Computed values

transition-state theory on ωB97M-V//r2SCAN+rVV10 gives (cyclopentadienyl)tris(dimethylamido)hafnium adsorbed on a full inhibitor layer of aniline (bound by aniline + OH* → C6H6N* + H2O; 4.2 per nm²) on amorphous HfO₂ with 6.7 OH/nm² (1.19 nm² cell, gas at 10 Pa) (remark: not checked against measurements; one patch of a glass that a learned potential made; with estimated vibrations) a log10 of the equilibrium fractional coverage by the intact molecule, ignoring reactions (250 °C) of -8.0.

transition-state theory on rev-vdW-DF2//r2SCAN+rVV10 gives trimethoxy(propyl)silane adsorbed on methylated a-SiO₂ (SiOCH model) with 2.8 Si-CH₃ and 1.4 OH per nm² (1.45 nm² cell, gas at 10 Pa) (remark: not checked against measurements; one patch of a glass that a learned potential made; the slab may have a lower form) a log10 of the equilibrium fractional coverage by the intact molecule, ignoring reactions (250 °C) of -7.4.

transition-state theory on r2SCAN+rVV10 predicts that trimethylamine adsorbed on amorphous Si₃N₄ with 4.3×10¹⁴ cm⁻² NH₂ and 4.3×10¹⁴ cm⁻² NH (1.16 nm² cell, gas at 10 Pa) (remark: not checked against measurements; one patch of a glass that a learned potential made; the slab has a lower form) has a log10 of the equilibrium fractional coverage by the intact molecule, ignoring reactions (250 °C) of -6.9.

transition-state theory on r2SCAN+rVV10 predicts that isopropoxodimethylaluminium adsorbed on pristine W(110) (1.13 nm² cell, gas at 10 Pa) has a log10 of the equilibrium fractional coverage by the intact molecule, ignoring reactions (250 °C) of 0.0.

transition-state theory on r2SCAN+rVV10 gives (diisopropylamino)silane adsorbed on a full inhibitor layer of butanethiol (bound by BuSH → C4H9S* + ½ H2; 5.9 per nm²) on pristine Mo(110) (1.54 nm² cell, gas at 10 Pa) (remark: not checked against measurements; with estimated vibrations) a log10 of the equilibrium fractional coverage by the intact molecule, ignoring reactions (250 °C) of -10.5.

transition-state theory on r2SCAN+rVV10 predicts that bis(ethylcyclopentadienyl)ruthenium adsorbed on a full inhibitor layer of (dimethylamino)trimethylsilane (bound by SiMe3(NMe2) + H* → SiC3H9* + C2H7N; 2.8 per nm²) on Cu2O(100) with 5.6 bridging OH per nm² (a model of copper's native oxide) (1.43 nm² cell, gas at 10 Pa) (remark: not checked against measurements; with estimated vibrations) has a log10 of the equilibrium fractional coverage by the intact molecule, ignoring reactions (250 °C) of -8.6.

transition-state theory on rev-vdW-DF2//r2SCAN+rVV10 gives bis(ethylcyclopentadienyl)ruthenium adsorbed on a full inhibitor layer of aniline (bound by aniline + OH* → C6H6N* + H2O; 2.3 per nm²) on monoclinic ZrO₂(1̄11), hydroxylated (4.5 bridging OH per nm²) (1.33 nm² cell, gas at 10 Pa) (remark: not checked against measurements; with estimated vibrations) a log10 of the equilibrium fractional coverage by the intact molecule, ignoring reactions (250 °C) of -6.9.

transition-state theory on r2SCAN+rVV10 predicts that (tert-butyl)phosphine adsorbed on amorphous Al2O3 with 7.2 OH per nm² (1.11 nm² cell, gas at 10 Pa) (remark: not checked against measurements; one patch of a glass that a learned potential made; the slab has a lower form) has a log10 of the equilibrium fractional coverage by the intact molecule, ignoring reactions (250 °C) of -4.9.

transition-state theory on r2SCAN+rVV10 predicts that tricarbonyl(2,3-dimethylbutadiene)ruthenium adsorbed on a full inhibitor layer of acetylacetone (enol) (bound by Hacac → C5H7O2* + ½ H2; 2.5 per nm²) on bare Ru(0001) (1.57 nm² cell, gas at 10 Pa) (remark: not checked against measurements; it binds more strongly between the inhibitors; rates may be too high at low temperature; with estimated vibrations) has a log10 of the equilibrium fractional coverage by the intact molecule, ignoring reactions (250 °C) of -7.8.

transition-state theory on rev-vdW-DF2//r2SCAN+rVV10 predicts that TaCl5 adsorbed on a full inhibitor layer of aniline (bound by aniline → C6H6N* + ½ H2; 5.4 per nm²) on bare Cu(111) (1.48 nm² cell, gas at 10 Pa) (remark: not checked against measurements; with estimated vibrations) has a log10 of the equilibrium fractional coverage by the intact molecule, ignoring reactions (400 °C) of -11.1.

transition-state theory on r2SCAN+rVV10 predicts that bis(cyclopentadienyl)ruthenium adsorbed on clean TiN(100) surface (1.16 nm² cell, gas at 10 Pa) (remark: not checked against measurements) has a log10 of the equilibrium fractional coverage by the intact molecule, ignoring reactions (250 °C) of -5.4.

transition-state theory on optB88-vdW//r2SCAN+rVV10 predicts that tricarbonyl(2,3-dimethylbutadiene)ruthenium adsorbed on amorphous MoO₃ with 4.1 × 10¹⁴ OH/cm² (model of Mo native oxide) (1.46 nm² cell, gas at 10 Pa) (remark: not checked against measurements; an electron probably moves on adsorption; one patch of a glass that a learned potential made) has a log10 of the equilibrium fractional coverage by the intact molecule, ignoring reactions (250 °C) of -4.5.